Calculated properties

optPBE-vdW run on MgIrP (P-62m) finished: formation enthalpy = -0.59 eV atom⁻¹